DFT results

When trigonal RbGeSbBr₆ (space group P312) (+2% uniaxial deformation along [0001], cell otherwise fixed) is calculated with DD-PBE0, the calculated minimum direct band gap is 4.259 eV.

When monoclinic TlBr₂I (space group C2/m) is calculated with LDA, the calculated minimum direct band gap is 1.671 eV.

When monoclinic Mg₂PbSnS₄ (space group P2/m) is calculated with PBEsol, the calculated minimum direct band gap is 0.880 eV.

When rhombohedral CsLi₂As (space group R3̄m) is calculated with r²SCANh, the calculated minimum direct band gap is 1.359 eV.